DFT results

C15 ZrZn2 (space group Fd-3m), neutral vacant zirconium site (Va_Zr), 24-atom supercell; GGA-PBEsol (remark: doubtful); density of states within about 0.4 eV of the Fermi energy: 0.745 states/eV per atom
orthorhombic Nb3WO8 (space group C222); DFT-LDA; density of states within about 0.4 eV of the Fermi energy: 0.208 states/eV per atom
monoclinic TaNb2MoAs8 (space group Cm), aluminum at the arsenic position (Al_As) (next to 3 Nb and 2 Ta), x_Al = 12.5%; GGA-PBEsol; density of states within about 0.4 eV of the Fermi energy: 0.379 states/eV per atom
Pt2GeSi (space group Pm), Sb substituting for Ge (site 3 of 4), 12.5% Sb; TPSS; density of states within about 0.4 eV of the Fermi energy: 0.292 states/eV per atom
orthorhombic Ir7Pt (space group Cmmm), neutral vacant iridium site (Va_Ir) (site 3 of 4), 32-atom supercell; GGA-PBEsol; density of states within about 0.4 eV of the Fermi energy: 1.036 states/eV per atom
tetragonal ThAl4C4 (space group I4/m), neutral vacant aluminum site (Va_Al), 27-atom supercell; GGA-PBEsol; density of states within about 0.4 eV of the Fermi energy: 0.403 states/eV per atom
Na5C3N6 (space group Im-3m), neutral N-on-C antisite, 28-atom cell; GGA-PBE (remark: doubtful: the average over energy may be far from the value at the Fermi level itself, and can even change the other way); density of states within about 0.4 eV of the Fermi energy: 0.211 states/eV per atom
trigonal Cu6SeS5 (space group P3m1), neutral vacant copper site (Va_Cu) (site 6 of 6), 36-atom supercell; vdW-DF-cx; density of states within about 0.4 eV of the Fermi energy: 0.396 states/eV per atom
trigonal RuIr2Si6 (space group P-3m1), neutral vacant iridium site (Va_Ir), 36-atom supercell; DFT-LDA; density of states within about 0.4 eV of the Fermi energy: 0.357 states/eV per atom
TiTaNb2N4 (space group P3m1), under +1.5% of biaxial strain in the (0001) plane; GGA-PBEsol; density of states within about 0.4 eV of the Fermi energy: 0.317 states/eV per atom
hexagonal MoVS4 (space group P-6m2), arsenic at the sulfur position (As_S) (next to 3 V), x_As = 25%; DFT-LDA; density of states within about 0.4 eV of the Fermi energy: 0.440 states/eV per atom; spin polarisation of the electronic states near the Fermi level: 9.33 %; total spin moment per cell: 0.283 Bohr magnetons; max. atomic spin moment m_s: 0.246 Bohr magnetons
rhombohedral Hf4WC5 (space group R-3m), neutral vacant carbon site (Va_C) (site 2 of 3), 30-atom supercell; GGA-PBEsol; density of states within about 0.4 eV of the Fermi energy: 0.258 states/eV per atom